{"formula": "a single W adatom on Ta(110) with Mn in a quarter of its top layer", "xc": "GGA-PBEsol", "remark": "the same calculation in r2SCAN+rVV10 missed its lab check on metal adatoms; a lower site may have been missed; the clean slab's structure differs between functionals; the added element's arrangement is assumed", "adsorption energy from the free atom (negative if bound) [eV]": -7.917}
{"formula": "single adatom of Na on a one-layer-thick MoTe2 sheet", "xc": "GGA-PBEsol", "remark": "the same calculation in r2SCAN+rVV10 missed its lab check on metal adatoms", "adsorption energy from the free atom (negative if bound) [eV]": -0.905}
{"formula": "single Cr atom adsorbed on Au(111)", "xc": "r2SCAN+rVV10", "remark": "this method missed its lab check on metal adatoms", "adsorption energy from the free atom (negative if bound) [eV]": -2.482}
{"formula": "adsorbed Zn monomer on fully F-capped Si(111) (one F per topmost Si)", "xc": "HSE06+D3(BJ)//r2SCAN+rVV10", "remark": "the same calculation in r2SCAN+rVV10 missed its lab check on metal adatoms; an idealized termination", "adsorption energy from the free atom (negative if bound) [eV]": -0.189}
{"formula": "single Ag atom adsorbed on Hf(0001)", "xc": "r2SCAN+rVV10", "remark": "this method missed its lab check on metal adatoms; the slab's magnetism may be an artefact", "adsorption energy from the free atom (negative if bound) [eV]": -3.354}
{"formula": "a single Ru adatom on monolayer WS2 under 3% of biaxial tension", "xc": "rev-vdW-DF2", "remark": "the same calculation in r2SCAN+rVV10 missed its lab check on metal adatoms", "adsorption energy from the free atom (negative if bound) [eV]": -3.013}
{"formula": "one tungsten adatom on a 1×1 commensurate niobium overlayer two atomic layers thick on Mo(110)", "xc": "GGA-PBEsol", "remark": "the same calculation in r2SCAN+rVV10 missed its lab check on metal adatoms; the added element's arrangement is assumed", "adsorption energy from the free atom (negative if bound) [eV]": -6.248}
{"formula": "single Os atom adsorbed on W(100)", "xc": "GGA-PBEsol", "remark": "the same calculation in r2SCAN+rVV10 missed its lab check on metal adatoms", "adsorption energy from the free atom (negative if bound) [eV]": -9.305}
{"formula": "isolated Sb atom adsorbed on the basal plane of single-layer 1T-ZrS2", "xc": "HSE06+D3(BJ)//r2SCAN+rVV10", "remark": "not checked against measurements", "adsorption energy from the free atom (negative if bound) [eV]": -1.072}
{"formula": "isolated W adatom on the single-layer Al0.75W0.25/Al(111) surface alloy", "xc": "r2SCAN+rVV10", "remark": "this method missed its lab check on metal adatoms; the adatom is partly embedded, or the surface buckles under it; the added element's arrangement is assumed", "adsorption energy from the free atom (negative if bound) [eV]": -5.144}
{"formula": "single C atom adsorbed on Rh(110)", "xc": "RPBE", "remark": "not checked against measurements", "adsorption energy from the free atom (negative if bound) [eV]": -7.231}
{"formula": "single C atom adsorbed on Ir(110)", "xc": "RPBE", "remark": "not checked against measurements", "adsorption energy from the free atom (negative if bound) [eV]": -6.995}